DFT-PBEsol run on ZrIr4Sn6 (I-42m), (001) surface, 14.4 Å film finished: specific surface energy = 1.1 J m⁻²
r²SCAN+D3(BJ)-ATM run on rhombohedral Sc5C (R-3m), B_C defect, 1/4 substitution finished: electronic density of states near the Fermi level (within about 0.4 eV) = 1.286 states/eV per atom
DFT-r2SCAN run on Cu2ZrTe3 (C2/m) (remark: doubtful: the average over energy may be far from the value at the Fermi level itself, and can even change the other way) finished: electronic density of states near the Fermi level (within about 0.4 eV) = 0.084 states/eV per atom
MACE-MPA-0 (machine-learned potential) run on orthorhombic Pt2KCsO4 (Amm2) (remark: doubtful: it relaxed to a cell whose proportions differ from the given one's by over 8%) finished: ΔHf = -1.1 eV per atom
SOGGA run on La6P5S (C2/m), (010) surface, 18.9 Å film finished: electronic density of states near the Fermi level (within about 0.2 eV) = 0.262 states/eV per atom
DFT-PBEsol run on tetragonal In3Sc2YN6 (P4mm), In_Y[0] defect, 48-atom cell, chemical potentials of the pure elements finished: E_f = 3.9 eV
DFT-PBEsol run on rhombohedral BiLuO3 (R3c), (11-20) surface plane, film thickness 11.8 Å finished: specific surface energy = 1.1 J m⁻²
TM run on B2 VRu (Pm-3m), Re substituting for V, 1 in 16 finished: electronic density of states near the Fermi level (within about 0.4 eV) = 1.252 states/eV per atom
DFT-r2SCAN run on hexagonal NbSc2B6 (P6/mmm) finished: electronic density of states near the Fermi level (within about 0.4 eV) = 0.178 states/eV per atom
DFT-PBEsol run on rhombohedral PbIn2Br6 (R3), Zn_In defect (site 1 of 2), 1/8 substitution finished: substitutional energy = 0.9 eV
HISS run on monoclinic Zr4C2O (C2/m) finished: calculated bandgap energy = 0.0 eV
DFT-HSE06 run on tetragonal InMgCa (I4/mmm), O_i[0] defect, 30-atom cell, chemical potentials of the pure elements (remark: doubtful: it includes the strain energy of another functional's geometry) finished: E_f = -4.2 eV
r²SCAN+D3(BJ) run on monoclinic W2Ta2S7Se (Cm) finished: electronic density of states near the Fermi level (within about 0.4 eV) = 0.266 states/eV per atom
PET-OMAD-S (machine-learned potential) run on monoclinic ordered Hf0.6Ti0.4C (C2/m), Ag_Ti defect, 1/6 substitution finished: substitutional energy = 6.5 eV
DFT-r2SCAN run on hexagonal Ir3Ti2Zr3 (P63/mcm), Ti_Ir[0] defect, 32-site supercell finished: electronic density of states near the Fermi level (within about 0.4 eV) = 0.990 states/eV per atom
DFT-HSE06 run on Ru2CoNi2Al3 (R3m), neutral Ru vacancy (8-fold site), 32-atom cell, from the pure elements (remark: doubtful: it includes the strain energy of another functional's geometry) finished: E_f = 0.8 eV
DFT-r2SCAN run on Nb3Au2 (I4/mmm), Sn substituting for Au, 1 in 10 finished: substitutional energy = 0.4 eV
SOGGA run on tetragonal Ge4Sn4SeSTe6 (I4mm) finished: V/N = 27 Å³ per atom
DFT-r2SCAN run on tetragonal Zn2Pd8Se (P4/mmm), Va_Se[0] defect, 44-atom cell, chemical potentials of the pure elements finished: E_f = 2.6 eV
DFT-r2SCAN run on monoclinic ordered Mg0.5Cd0.5Te (Cm) finished: conduction-band effective mass = 0.16 m0
DFT-HSE06 run on tetragonal RuHf2Si2 (P4/mbm), (100) surface plane, film thickness 15.6 Å finished: electronic density of states near the Fermi level (within about 0.2 eV) = 0.368 states/eV per atom
DFT-HSE06 run on orthorhombic Cu2K4AsSb (Amm2), Va_K[0] defect (site 2 of 2), 32-site supercell (remark: doubtful) finished: net μ_spin per cell = 0.249 Bohr magnetons, largest local magnetic moment (spin contribution) = 0.030 Bohr magnetons
DFT-HSE06 run on rhombohedral In2IrBa (R3m), (11-20) surface plane, film thickness 9.3 Å (remark: doubtful: it includes the strain energy of another functional's geometry) finished: specific surface energy = 0.7 J m⁻²
DFT-r2SCAN run on tetragonal Pd7Nb (I4/mmm), (100) surface plane, film thickness 7.8 Å finished: specific surface energy = 1.9 J m⁻²
HISS run on rhombohedral Al2GaNi4Y (R-3m), (11-20) surface plane, film thickness 10.0 Å finished: calculated bandgap energy = 0.0 eV
r²SCAN+D3(BJ)-ATM run on trigonal barium cuprate (BaCuO2) (P3121), O_i[0] defect, 36-site supercell finished: electronic density of states near the Fermi level (within about 0.4 eV) = 0.409 states/eV per atom
DFT-r2SCAN run on triclinic Sc2GeTe4 (P-1), (001) surface plane, film thickness 19.2 Å finished: CBM depth below vacuum = 4.7 eV
DFT-PBEsol run on tetragonal GaCo3Sc4 (P4/mmm) finished: a-axis lattice constant = 3.110 Å, c = 12.80 Å
HSE03 run on monoclinic Ga3In5Te4Se4 (Pm), Br_Te defect (site 4 of 4), 1/8 substitution finished: calculated energy gap between occupied and unoccupied states = 0.000 eV
DFT-HSE06 run on Cd4HgS4Se (Imm2) finished: a-axis lattice constant = 4.207 Å, unit-cell edge length b = 4.207 Å, c = 29.67 Å, volumetric mass density = 5.424 g/cm3, average nearest-neighbor distance = 2.564 Å, shortest interatomic distance = 2.552 Å
DFT (LDA) run on orthorhombic GeSiC3 (Imm2) finished: electronic density of states near the Fermi level (within about 0.4 eV) = 0.097 states/eV per atom
DFT-HSE06 run on Ca2TiRh4As3 (P-4m2), Pb substituting for As (4-fold site), 1 in 9 finished: substitutional energy = 1.9 eV